| compound | space group | system | functional | remark | result | expt. |
|---|---|---|---|---|---|---|
| SnPt<sub>10</sub>Ge | #2 | - | optB88-vdW | - | enthalpy of formation -0.07 eV atom⁻¹ | - |
| cubic perovskite strontium ferrate(IV) | - | +1.5% isotropic strain within the (110) plane | rVV10 | - | DOS within ~0.2 eV of E<sub>F</sub> 0.247 states/eV per atom; spin polarisation near the Fermi level -29.71 %; maximum atom-resolved spin moment 2.838 Bohr magnetons; strain energy 4.670 meV/atom; average in-plane stress (tensile positive) 4.575 GPa | unstrained SrFeO3 (perovskite, Pm-3m): ordered moment 2.7 μB (for Fe, 77 K, helical spin structure) |
| full-Heusler Ru<sub>2</sub>VSi | - | at 7.5 gigapascals | HSE06 | not the ground state | total magnetic moment per atom 0.25 μB per atom | - |
| PdNiCa<sub>2</sub> | #225 | in the Ca<sub>2</sub>PtPd lattice | HSEsol | doubtful: the cells may be in different spin or electronic states, so their differences needn't come from the stated change | wavenumber of the lowest-lying optical phonon at the Brillouin zone centre (negative if imaginary) 75.30 cm^-1 | - |
| Zr<sub>2</sub>Se | #194 | (11-20) biaxial strain, ε<sub>∥</sub> = +1.5%, ε<sub>⊥</sub> = 0 | PBEsol | - | DOS within ~0.2 eV of E<sub>F</sub> 0.564 states/eV per atom; strain energy 8.451 meV/atom; average in-plane stress (tensile positive) 4.077 GPa | - |
| ZnIn<sub>2</sub>GeN<sub>4</sub> | #6 | - | HISS | - | theoretical energy band gap 1.86 eV | - |
| SRO | #140 | uniaxially strained by +2% along [001] | mBEEF | - | DOS within ~0.2 eV of E<sub>F</sub> 0.245 states/eV per atom; spin polarisation near the Fermi level -95.55 %; maximum atom-resolved spin moment 1.408 Bohr magnetons; strain energy 3.093 meV/atom; stress along the uniaxial loading direction (positive for tension) 4.190 GPa | unstrained SrRuO3 (perovskite, Pnma): ordered moment 1.4 μB (for Ru, neutron diffraction) |
| HgSn<sub>2</sub>PbTe<sub>4</sub> | #10 | - | r²SCAN | - | enthalpy of formation -0.26 eV atom⁻¹ | - |
| Ni<sub>2</sub>W<sub>3</sub> | #12 | - | r²SCAN | - | enthalpy of formation 0.07 eV atom⁻¹ | - |
| In<sub>3</sub>S | #166 | - | PBEsol | - | enthalpy of formation -0.22 eV atom⁻¹ | - |
| Os<sub>2</sub>Ca<sub>2</sub>Ge<sub>2</sub>C | #12 | - | r²SCAN | - | enthalpy of formation -0.50 eV atom⁻¹ | - |
| Al<sub>2</sub>Sc<sub>3</sub>N<sub>5</sub> | #71 | - | LDA | - | atomic volume 9.8 Å³ per atom | - |
| Pb₂Sn₂TeSSe₂ | No. 6 | - | LAK | - | theoretical energy band gap 0.38 eV | - |
| GaCu<sub>2</sub>BTe<sub>4</sub> | #82 | uniaxially strained by -0.5% along [100] | r²SCAN | - | unit cell dimension c 11.46 Å; calculated density 6.112 g/cc; mean NN distance 2.414 Å; distance from gallium to the closest atom in its first coordination shell 2.629 Å; maximum distance from Ga to its first-shell neighbors 2.630 Å; average transverse strain 0.164 % | - |
| Zn<sub>3</sub>Hg<sub>2</sub>CdS<sub>6</sub> | #25 | - | r²SCAN | - | atomic volume 22.5 Å³ per atom | - |
| Al<sub>2</sub>B<sub>2</sub>NAs<sub>3</sub> | #8 | - | HSE06 | - | atomic volume 16.2 Å³ per atom | - |
| ZnAuMo | #99 | - | r2SCAN+SOC | - | atomic volume 15.4 Å³ per atom | - |
| AuMoV<sub>2</sub> | #123 | - | HSE06 | - | θ<sub>D</sub> from elastic constants 311.8 K | - |
| beta-Ga2O3 | C2/m | -1% uniaxial strain along [010] | r²SCAN | - | maximum distance from O to its first-shell neighbors 2.063 Å; average transverse strain 0.278 % | - |
| CuPt-type GaInP<sub>2</sub> | - | +3% isotropic strain within the (10-10) plane | GFN1-xTB (tight binding) | - | atomic volume 25.0 Å³ per atom | - |
| As2O2Te | I4/mmm | - | r²SCAN | - | theoretical energy band gap 0.00 eV | - |
| AgPdSr<sub>2</sub>N | #123 | - | HSE06 | - | theoretical energy band gap 0.00 eV | - |
| VGeO<sub>4</sub> | #82 | - | PBEsol+SOC | - | total magnetic moment per atom 0.17 μB per atom | - |
| Mg<sub>4</sub>SeTe<sub>3</sub> | #160 | -2.4% isotropic strain within the (0001) plane | r²SCAN | without LO-TO splitting | maximum zone-center phonon frequency (no LO-TO splitting) 318 cm^-1 | - |
| Cs2KInCl6 | R-3 | - | BLYP | doubtful | hole eff. mass (directional harmonic avg.) 3.779 mₑ | - |
| Ti<sub>3</sub>N | #167 | - | GFN1-xTB (tight binding) | - | wavenumber of the lowest-lying optical phonon at the Brillouin zone centre (negative if imaginary) 160.7 cm^-1 | - |
| PtZnAs | #216 | - | N12 | - | bulk modulus B 129 GPa | - |
| HfSrP<sub>2</sub>O<sub>8</sub> | #164 | - | r2SCAN+D3(BJ) | - | electron effective mass 0.71 mₑ | - |
| Co2CuAl | Fm-3m | - | r²SCAN | - | theoretical energy band gap 0.00 eV | - |
| CdMgTe<sub>2</sub> | #26 | - | r²SCAN | - | average high-frequency dielectric constant 5.973; mean long-wavelength refractive index 2.444 | - |
| IrB<sub>4</sub> | #166 | in the NiB<sub>4</sub> lattice | PBEsol | - | ρλ along the c-axis 9.462 10⁻¹⁶ Ω m² | - |
| PbMgLi<sub>2</sub>Se<sub>4</sub> | #82 | - | HLE17 | - | theoretical energy band gap 1.36 eV | - |